compound & system & functional & greatest kinetic energy of any other atom (after a recoil of 6.91 eV) [eV] & greatest kinetic energy of any other atom (after a recoil of 9.95 eV) [eV] & greatest kinetic energy of any other atom (after a recoil of 11.9 eV) [eV] & greatest kinetic energy of any other atom (after a recoil of 14.3 eV) [eV] & greatest kinetic energy of any other atom (after a recoil of 17.2 eV) [eV] & greatest kinetic energy of any other atom (after a recoil of 18.8 eV) [eV] \\
\hline
antimony telluride & Te recoil, tetradymite structure, recoil atom with 3 Sb bonds, 140-atom supercell at 0 K, r2SCAN+rVV10 equilibrium lattice, kicked along [0.68 -1 0.32 0.05], 28° off the nearest bond, line of flight 1.2 Å from the Te atom 4.1 Å ahead & r2SCAN molecular dynamics & 2.4 & 3.6 & 4.3 & 5.1 & 6.1 & 6.7 \\